Simulation summary

DFT-PBEsol run on lanthanum ruthenium iridium phosphide LaRuIrP2 (I-4m2, #119) finished: a-axis length = 3.956 Å, cell length c = 11.13 Å, density = 9.423 g/cc, nearest-neighbor distance averaged over all atoms = 2.505 Å
DFT-r2SCAN run on BaMgAu2Ga (I-4m2) finished: a-axis length = 4.470 Å, cell length c = 12.01 Å, density = 8.653 g/cc, nearest-neighbor distance averaged over all atoms = 2.858 Å
DFT-HSE06 run on Cs2YbCl4 (I4/mmm) (remark: doubtful) finished: a-axis length = 5.463 Å, nearest-neighbor distance averaged over all atoms = 2.945 Å, smallest first-neighbour distance of chlorine = 2.732 Å, longest center-to-vertex distance in the Cl coordination polyhedron = 2.761 Å
DFT-PBEsol run on dialuminum tritelluride (Al2Te3) (Cm, #8) finished: a-axis length = 7.313 Å, lattice parameter b = 12.50 Å, cell length c = 4.149 Å, density = 4.643 g/cc, nearest-neighbor distance averaged over all atoms = 2.595 Å, average distance between Al and its 4 nearest neighbours = 2.638 Å; vs experiment: Al2Te3 (defect wurtzite): density 4.5 g/cm³
DFT-r2SCAN run on SrZrAs2O8 (C2/m), at 8 GPa finished: a-axis length = 7.712 Å, lattice parameter b = 5.540 Å, cell length c = 7.368 Å, density = 4.837 g/cc, nearest-neighbor distance averaged over all atoms = 1.770 Å, smallest first-neighbour distance of zirconium = 2.031 Å
DFT-HSE06 run on silver copper gallium oxide AgCuGa2O4 (P-6m2, #187), -1.2% biaxial strain in the (0001) plane finished: a-axis length = 2.953 Å, cell length c = 11.95 Å, density = 6.896 g/cc, nearest-neighbor distance averaged over all atoms = 1.949 Å, smallest first-neighbour distance of gallium = 1.982 Å, longest center-to-vertex distance in the Ga coordination polyhedron = 1.983 Å
DFT-r2SCAN run on magnesium mercury zinc sulfide Mg2HgZnS4 (R3m, #160) finished: a-axis length = 3.991 Å, cell length c = 39.45 Å, density = 4.055 g/cc, nearest-neighbor distance averaged over all atoms = 2.422 Å
DFT-r2SCAN run on Hg4MgSTe4 (I-4m2, #119), at 6 GPa finished: a-axis length = 4.439 Å, cell length c = 30.10 Å, density = 7.666 g/cc, nearest-neighbor distance averaged over all atoms = 2.657 Å, smallest first-neighbour distance of mercury = 2.536 Å, longest center-to-vertex distance in the Hg coordination polyhedron = 2.746 Å
DFT-r2SCAN run on Y-Zn-Al compound Y2ZnAl (Amm2, #38) finished: a-axis length = 4.390 Å, lattice parameter b = 3.851 Å, cell length c = 11.44 Å, density = 4.638 g/cc, nearest-neighbor distance averaged over all atoms = 2.879 Å
DFT-r2SCAN run on Zr-Pd compound ZrPd5 (Cmmm, #65) finished: a-axis length = 4.004 Å, lattice parameter b = 11.75 Å, cell length c = 4.003 Å, density = 10.99 g/cc, nearest-neighbor distance averaged over all atoms = 2.783 Å
DFT-r2SCAN run on SnSi7 (P3m1), -1.6% uniaxial strain along [1-100] finished: a-axis length = 3.881 Å, cell length c = 13.06 Å, density = 3.041 g/cc, nearest-neighbor distance averaged over all atoms = 2.380 Å, smallest first-neighbour distance of silicon = 2.348 Å, longest center-to-vertex distance in the Si coordination polyhedron = 2.593 Å
DFT-r2SCAN run on gallium aluminum nitride GaAlN2 (R3m, #160) finished: a-axis length = 3.137 Å, cell length c = 15.37 Å, density = 4.742 g/cc, nearest-neighbor distance averaged over all atoms = 1.902 Å, smallest separation between any gallium atom and another atom = 1.937 Å